| Formula | Case | Theory | Remark | Result |
|---|---|---|---|---|
| C dangling bond (backed by three C, a C on a Si site of the top layer) with N in place of the C near the interface of SiO2 on the polar faces of 4H-SiC (model 4) | 1.1 Å from the SiO<sub>2</sub>/4H-SiC(0001) Si-face interface (interface 1), on the 4H-SiC side | HSE06 | one site in one model | net spin moment (charge state +2) 0.00 μB; length of the N atom's shortest bond, to C (charge state +2) 1.456 Å; intrinsic atomic orbital (IAO) charge of the N atom (charge state +2) 0.12 e |
| zirconium-doped β-Ga<sub>2</sub>O<sub>3</sub> (C2/m) at a doping level of 9.5×10²⁰ cm⁻³ (2.5% of the gallium sites) | charge-neutral periodic doping, site bonded to 6 oxygen atoms, cell fixed to the undoped r2SCAN lattice, no spin-orbit interaction | HSE06 on r2SCAN geometries | this method missed its lab check | calculated change in the band gap on doping (between the host-like band edges) -0.019 eV |